DFT results

Sr2Re3O12Cl (P-1) by r2SCAN, of the electrons alone, at long wavelengths => refractive index 1.620, birefringence 0.042
NbO2(OCN) (Cm) by r2SCAN (remark: without LO-TO splitting) => top optical phonon 2279 cm-1